Simulation summary

## silanol-bearing (4.9 single SiOH per nm²) α-cristobalite SiO2(101) given 2.5 HF per nm², one impact of a neutral 25 eV Ar atom, normally incident, aimed 1.30 Å from O at depth 1.1 Å and 0.26 Å from Si at depth 2.1 Å, substrate temperature 0 K, depths relative to the highest substrate atom, negative above it
r²SCAN molecular dynamics results
remark: one trajectory, not a mean
kinetic energy of the slab (at 1.2 fs): 0.00 eV
kinetic energy of the slab (at 7.1 fs): 0.00 eV
kinetic energy of the slab (at 13 fs): 0.01 eV
kinetic energy of the slab (at 18.9 fs): 0.04 eV
kinetic energy of the slab (at 24.9 fs): 0.11 eV
kinetic energy of the slab (at 30.9 fs): 0.52 eV

## Si2N2O with an amorphous structure, reaction Si-N + HCl → Si-Cl + H-N of one molecule with one Si-N bond, one site chosen for a low TS energy: bond length 1.73 Å, Si under attack bound to 1 O and 3 N, departing N bound to 3 Si at 93° and 156° from the bond
rev-vdW-DF2 on r²SCAN+rVV10 geometries results
remark: not checked against measurements; a learned potential made the glass
energy of the molecule beside the bond before it reacts (relative to the free gas and the empty glass): 0.33 eV

## α-quartz GeO2 (P3121), B_Ge defect, spin-polarized, total moment 2 μB at charge state +1 and 1 μB at charge state 0, not the lowest-energy structure but a metastable one at charge state +1
r2SCAN meta-GGA results
remark: the same atoms are lower as another defect; one charge would lose its carrier to a band; depends on the cell's size; from an extrapolated curve; such values missed their lab check
relaxation energy (charge +1, from the geometry of charge 0): 0.35 eV
Huang Rhys factor (charge +1, from the geometry of charge 0): 6.6

## non-crystalline In–Ga–Zn oxide with [In]:[Ga]:[Zn] = 1:2:1, Ga atom (bonded to 4 O and 1 H; to 4 O without the defect; 1.74 Å from the defect) at an O vacancy with one H 3.9 Å away (charge -1; as H on metal; the missing O was bonded to 2 Ga and 1 Zn; the metals nearest to the vacant site are Ga at 1.3 Å, Ga at 2.1 Å, In at 2.1 Å, Ga at 3.3 Å and Ga at 3.4 Å)
LAK on r²SCAN geometries results
remark: such values missed their lab check; a learned potential made the glass; metals trap two of the electrons, and in HSE06 such forms are almost never as stable as charge +1
quadrupole coupling C_Q of ⁷¹Ga: -10.9 MHz